DFT results

When the reaction CH3C(C)C(CH)CH3* + O* → CH3C(C)C(C)CH3* + OH* on Ru(10-11) is calculated with r²SCAN+rVV10//rev-vdW-DF2 (remark: not checked against measurements), the ΔE of reaction with adsorbates at infinite separation is -0.01 eV.
We ran optB88-vdW//rev-vdW-DF2 on the reaction NH3* → NH2* + H* on Mo(110) precovered with 6.2 Br per nm² (1.12 nm² cell) (remark: not checked against measurements) and found that its ΔE of reaction with adsorbates at infinite separation is -0.55 eV.
When the step in which adsorbed CCH2CHC and adsorbed O react to give adsorbed CCHCHC and adsorbed OH on Ir(211) is calculated with rev-vdW-DF2 (remark: not checked against measurements), the ΔE of reaction with adsorbates at infinite separation is 0.01 eV.
When the reaction O-H* + MoO2Br2 → O-MoO2Br* + HBr on model SiOCH: methylated a-SiO2, 2.8 Si-CH3 nm⁻², 1.4 OH nm⁻² (slab cell with a surface area of 1.45 nm²) is calculated with HSE06-D3(BJ)//r²SCAN+rVV10 (remark: not checked against measurements; one patch of a glass that a learned potential made; the slab may have a lower form), the reaction energy from the separated reactants to the adsorbed products is -0.55 eV, the reaction energy between isolated reactants and isolated products is -0.17 eV and the byproduct desorption energy, E_des is 0.39 eV.
When SiF* → F* + Si* on W(110) is calculated with optB88-vdW//rev-vdW-DF2 (remark: not checked against measurements), the ΔE of reaction with adsorbates at infinite separation is 0.30 eV.
We ran optB88-vdW//rev-vdW-DF2 on the H-transfer step from adsorbed CH3CHCH to the Rh(111) surface, CH3CHCH* → CH3CCH* + H* (remark: not checked against measurements) and found that its ΔE of reaction with adsorbates at infinite separation is -0.41 eV.
We ran r²SCAN+rVV10 on the reaction N-H* + Ru(EtCp)2 → N-Ru(EtCp)* + EtCpH (Ru(EtCp)2 = bis(ethylcyclopentadienyl)ruthenium) on TiN(111), with a full layer of NH in the places of the next N (0.93 nm² cell) (remark: not checked against measurements) and found that its reaction energy between isolated reactants and isolated products is 0.76 eV.